DFT results

Within hybrid DFT (HSE06), Tc on the Zn site in OZn (charge +2, spin 1/2, about Cs symmetry, nucleus: Tc with 5 O at 1.84 to 2.15 Å, part of the defect and with the most spin) (remark: transition-metal guests' couplings missed their lab check; the ground state is unsure; the orbital term is left out, and may be large) is found to have a smallest-magnitude principal value of the ⁹⁹Tc hyperfine tensor of -134 MHz, an intermediate-magnitude principal value of the ⁹⁹Tc hyperfine tensor of -276 MHz, a largest-magnitude principal component of the technetium-99 hyperfine interaction of -606 MHz and a core-polarisation contribution to the ⁹⁹Tc Fermi contact term of -79.1 MHz.